According to ωB97M-V//r²SCAN+rVV10, the reaction Zr-O-H* + HfCl4 → Zr-O-HfCl3* + HCl (next cycle's ligand exchange; following O-H* + ZrCl4 → O-ZrCl3* + HCl and then O-ZrCl3* + H2O → O-ZrCl2(OH)* + HCl and then O-ZrCl2(OH)* + H2O → O-ZrCl(OH)2* + HCl and then O-ZrCl(OH)2* + H2O → O-Zr(OH)3* + HCl; the grafted Zr is bonded to one O and one OH of the surface) on α-cristobalite SiO2(101) with 4.9 single silanols per nm² (1.63 nm² cell) (remark: r2SCAN+rVV10 missed its lab check on barriers; a lower path may exist) has an activation energy from the adsorbed state of 1.37 eV, a transition-state energy relative to the separated reactants of -0.82 eV, a ΔE‡_rev (adsorbed products) of 0.06 eV and an overall barrier height, largest energy difference between any state and a later, higher one, counting desorption of 1.53 eV. At the ωB97M-V//r²SCAN+rVV10 with a CCSD(T) cluster correction level, the reaction SiH2Cl2(g) + H* → SiHCl2* + H2(g) (exchange with a surface group; the two bonds swap partners) at a surface Ge atom on H-terminated Ge(110) (surface cell area 1.36 nm²) (remark: not checked against measurements) shows an activation energy from the adsorbed state of 2.52 eV, a transition-state energy relative to the separated reactants of 2.25 eV, a ΔE‡_rev (adsorbed products) of 2.66 eV and an overall barrier height, largest energy difference between any state and a later, higher one, counting desorption of 2.52 eV. At the RPBE//r²SCAN+rVV10 level, the etch step (*Ge)SiCl3 + Cl(g) → *Ge• + SiCl4(g) (Cl• breaking the last Si-Ge back bond, from the Si side; once the site has reacted with 2 Cl2; Ge in place of two of the site's Si neighbours) on silicon (100)-(2×1) with a single chlorine on each dimer atom (surface unit cell of 1.18 nm²) (remark: r2SCAN+rVV10 missed its lab check on barriers; includes the strain of a crowded layer; semilocal DFT tends to lower or remove radicals' barriers) shows an activation energy from the adsorbed state of 0.40 eV and a barrier for the reverse step, starting from the adsorbed products of 5.98 eV. At the ωB97M-V//r²SCAN+rVV10 level, the reaction O-H* + RuCp2 → O-Ru(C5H5)* + CpH (RuCp2 = bis(cyclopentadienyl)ruthenium) on hydroxylated monoclinic ZrO2(-111), with 4.5 bridging OH per nm² (1.33 nm² cell) (remark: r2SCAN+rVV10 missed its lab check on barriers) shows an activation barrier from the adsorbed state of 2.37 eV and a transition-state energy relative to the separated reactants of 1.42 eV. According to HSE06-D3(BJ)//r²SCAN+rVV10, the reaction SiH3Cl → SiH3* + Cl* on amorphous Al2O3 with 7.2 OH/nm² (1.11 nm² surface unit cell) (remark: r2SCAN+rVV10 missed its lab check on barriers; a lower path may exist; includes a surface proton's move; one patch of a glass that a learned potential made; the slab has a lower form) has an activation barrier from the adsorbed state of 1.29 eV. At the rev-vdW-DF2//r²SCAN+rVV10 level, the reaction N-H* + AlEt3 → N-AlEt2* + C2H6 (AlEt3 = triethylaluminium) on amorphous Si3N4 with surface densities of 4.3 NH2 and 4.3 NH per nm² (1.16 nm² surface unit cell) (remark: r2SCAN+rVV10 missed its lab check on barriers; its edge-sharing tetrahedra may be unusually reactive; one patch of a glass that a learned potential made; the slab has a lower form) shows an activation barrier from the adsorbed state of 0.94 eV and a transition-state energy relative to the separated reactants of -0.68 eV. At the ωB97M-V//r²SCAN+rVV10 level, the etch step *Hf + *OH + HBr(g) → *Hf-Br + H2O(g) (HBr turning OH into H2O; once the site has reacted with 1 HBr) on bare monoclinic HfO2(001) (1.06 nm² cell) (remark: not checked against measurements; a higher saddle may lie on the way; a lower path may exist; the reference surface relaxed to a lower form; the saddle covers only a later part of the step; the surface is metastable, as it has a lower form) shows an activation energy from the adsorbed state of 0.67 eV, a transition-state energy relative to the separated reactants of -0.03 eV and a maximum energy climb along the path through desorption, from any state to a later one of 0.67 eV. At the rev-vdW-DF2//r²SCAN+rVV10 level, the reaction Mo(NMe2)4 → C8H23MoN4* + H* (by C-H scission; Mo(NMe2)4 = tetrakis(dimethylamido)molybdenum) at a full inhibitor layer of butanethiol (bound by BuSH → C4H9S* + ½ H2; 5.9 per nm²), less one molecule per cell, on clean Mo(110) surface (1.54 nm² surface unit cell) (remark: not checked against measurements; a higher saddle may lie on the way; an unconfirmed saddle; its electronic state is in doubt) shows an activation barrier from the adsorbed state of 3.65 eV. According to RPBE//r²SCAN+rVV10, the reaction Sn (adatom) + Si (top layer) → Sn (top layer) + Si (adatom) (an adatom's exchange into the top layer) on clean Si(001)-2x1 with its in-plane lattice constant changed by −1.5% (surface cell area 2.29 nm²) (remark: not checked against measurements; a bare dimer is flat rather than buckled in some state; a spin crossing wasn't calculated; its electronic state is in doubt) has a ΔE‡ (from an intermediate) of 1.08 eV, a ΔE‡_rev of 0.94 eV and an Ea,overall (largest energy increase from any state to a later one) of 1.23 eV. According to ωB97M-V//r²SCAN+rVV10, the reaction SiHCl(g) + H* → SiH2Cl* (insertion in a surface bond) at a surface Ge atom next to Si on H-covered Si(001)-2×1 (2.36 nm² cell) (remark: not checked against measurements; a lower path may exist) has an activation energy from the adsorbed state of 0.42 eV, a transition-state energy relative to the separated reactants of -0.35 eV and a ΔE‡_rev of 2.09 eV. At the r²SCAN+rVV10 level, the reaction Ru(C5H5)* + H2 → RuH* + CpH on TiN(111), with a full layer of O in the places of the next N, and H on one O in three, carrying the product of O-H* + RuCp2 → O-Ru(C5H5)* + CpH (0.93 nm² surface unit cell) (remark: not checked against measurements; a higher saddle may lie on the way; an unconfirmed saddle; its electronic state is in doubt; the saddle covers only an earlier part of the step) shows an activation barrier from the adsorbed state of 1.99 eV and a transition-state energy relative to the separated reactants of 1.88 eV. At the ωB97M-V//r²SCAN+rVV10 level, the reaction N2(g) → N2* (addition to dangling bonds; one N atom bonds to each site) at two neighbouring top atoms (bare C and bare C) on otherwise hydrogen-covered 4H-SiC(000-1) (surface cell area 0.98 nm²) (remark: r2SCAN+rVV10 missed its lab check on barriers; a spin crossing wasn't calculated; its electronic state is in doubt) shows an activation energy from the adsorbed state of 0.86 eV, a transition-state energy relative to the separated reactants of 0.73 eV, a reverse barrier from an intermediate of 0.74 eV and an Ea,overall (largest energy increase from any state to a later one) of 0.86 eV. At the RPBE//r²SCAN+rVV10 level, the reaction Ru(dmbd)(CO)3 → Ru(dmbd)(CO)2* + CO* (dissociative adsorption; dmbd = 2,3-dimethylbutadiene) on bare Ru(0001) (1.01 nm² cell) (remark: r2SCAN+rVV10 missed its lab check on barriers; a lower path may exist) shows an activation energy from the adsorbed state of 0.09 eV, a transition-state energy relative to the separated reactants of -0.71 eV and a ΔE‡_rev of 0.07 eV.